Computed values

* (010)-oriented AgInSeTe surface (Cc, No. 9), 13.3 Å thick film: r2SCAN meta-GGA conduction band minimum below the vacuum level 4.39 eV
* (101)-oriented PdTl2 surface (I4/mcm, No. 140), 8.7 Å thick film: r2SCAN meta-GGA ⟨d_NN⟩ 2.803 Å, slab thickness between the outermost nuclei 7.662 Å, shortest nearest-neighbor distance 2.736 Å
* SrBaCdPbTe4 (P-1, No. 2): r2SCAN meta-GGA mass density 6.002 g cm⁻³, ⟨d_NN⟩ 3.226 Å, a 9.325 Å, b 9.365 Å, length of lattice vector c 9.378 Å, Ba–neighbour distance averaged over the 6 closest atoms 3.394 Å
* Mg5SSe4 (Immm, No. 71), phosphorus at the sulfur position (P(S)), sublattice concentration 1/7: HLE16 net μ_spin per cell 0.976 μ_B, max. atomic spin moment m_s 0.359 μ_B
* Cs2NaMnH6 (P-3m1), neutral Cs vacancy, 30-atom cell, from the pure elements: AM05 (remark: doubtful: it includes the strain energy of another functional's geometry) E_f 1.26 eV
* Mo2V2STe7 (P3m1, No. 156): rVV10 density of states N(E) averaged over approximately E_F ± 0.4 eV 0.452 states/eV per atom, spin polarization ratio near the Fermi energy -0.06 %, max. atomic spin moment m_s 0.998 μ_B
* (010)-oriented SrAuIn surface (Pnma, No. 62), 7.1 Å thick film: DFT (PBEsol) density of states N(E) averaged over approximately E_F ± 0.2 eV 0.815 states/eV per atom
* CaCu2Pd2Zn2 (Imm2, No. 44): PET-OMAD-S (machine-learned potential) Hill shear modulus 36.73 GPa, aggregate Young's modulus Y (VRH) 99.10 GPa, maximum zone-centre phonon frequency ω_max of the modelled cell 259.2 1/cm, E_mix (ref. CaCu4Zn2 and CaPd4Zn2, both I4/mmm) -46.30 meV atom⁻¹, polycrystalline Poisson's ratio ν (Hill average) 0.349, polycrystalline longitudinal elastic wave velocity v_l 4.449 km s⁻¹
* (100)-oriented Sr2CdAs2 surface (Cmc21, No. 36), 6.6 Å thick film: DFT-LDA computed E_g^dir 0.370 eV
* Mg2Rh5B2Ge (P4/mbm, No. 127): HSE06 hybrid DFT density of states N(E) averaged over approximately E_F ± 0.4 eV 0.146 states/eV per atom
* ZrTi4Ir (C2/m), (100) surface, 8.1 Å film: BEEF-vdW work function φ 3.65 eV
* TiTa2Mo6 (P-31m, No. 162): DFT (PBEsol) elastic stiffness constant C33 322.1 GPa, elastic stiffness constant C44 109.2 GPa, polycrystalline Poisson's ratio ν (Hill average) 0.328, polycrystalline longitudinal elastic wave velocity v_l 5.663 km s⁻¹, polycrystalline shear wave velocity 2.864 km s⁻¹, Debye temperature derived from elastic moduli 381.0 K
* Sr3Pt4Ge2 (C2/m): r2SCAN meta-GGA a 11.53 Å, b 4.305 Å, length of lattice vector c 9.138 Å
* MnNiCu2 (I-4m2, No. 119): HSE06 hybrid DFT net magnetic moment μ 1.17 μB per atom
* TaMoS4 (Pmma, No. 51), ultrathin sheet, layer count 2: DFT-LDA work function φ 6.30 eV
* K2MnCl6 (Fm-3m): PET-OMat-S (machine-learned potential) formation enthalpy -1.61 eV atom⁻¹
* (100)-oriented CaO3 surface (Aea2, No. 41), 11.3 Å thick film: r2SCAN meta-GGA E_surf 0.64 J/m^2
* (11-20)-oriented Li4ZnN2 surface (R-3m, No. 166), 7.2 Å thick film: HSE06 hybrid DFT E_surf 0.81 J/m^2
* (010)-oriented KRuO3 surface (P21/c, No. 14), 8.2 Å thick film: BEEF-vdW (remark: doubtful: it includes the strain energy of another functional's geometry) E_surf 0.39 J/m^2
* (010)-oriented Li2BrI surface (Cm, No. 8), 6.5 Å thick film: HISS computed bandgap 5.85 eV
* Mo3B2 (P4/mbm, No. 127): vdW-DF3-opt1 density of states N(E) averaged over approximately E_F ± 0.4 eV 0.532 states/eV per atom
* Co8Fe5RuNi2 (Fmm2, No. 42): HSE12s density of states N(E) averaged over approximately E_F ± 0.4 eV 0.276 states/eV per atom, spin polarization ratio near the Fermi energy -41.27 %, max. atomic spin moment m_s 3.401 μ_B
* Al4N3P (Pm, No. 6): HSE06 hybrid DFT computed bandgap 1.54 eV
* AgAlO2 (P63/mmc), Pd substituting for Al, 1 in 8: AM05 (remark: doubtful) net μ_spin per cell 0.132 μ_B, max. atomic spin moment m_s 0.068 μ_B